Computed values

We ran PET-MAD-S 1.6 (machine-learned potential) on NbVP2 (Imm2) and found that its formation energy is -0.99 eV per atom. When RhPtO4 (Cmmm) is calculated with SevenNet-0 (machine-learned potential), the formation energy is -0.62 eV per atom. When TiCrCl6 (R3) is calculated with rev-vdW-DF2, the formation energy is -1.52 eV per atom. When Ca1 O6 Pb1 Ti1 Zr1 (I-4, #82) is calculated with PBE, the formation energy is -2.76 eV per atom. When Al1 As2 Ga3 P2 (Pm, #6) is calculated with PET-OMat-S (machine-learned potential), the formation energy is -0.41 eV per atom. When SnPb5S4Se2 (Cmmm) is calculated with PBEsol, the formation energy is -0.53 eV per atom. We ran PBE on PtPdSi2 (P21/m) (remark: doubtful: it includes the strain energy of another functional's geometry) and found that its formation energy is -0.59 eV per atom. When Cl1 I1 La10 Sn6 (P-31m, #162) is calculated with PBEsol, the formation energy is -1.01 eV per atom.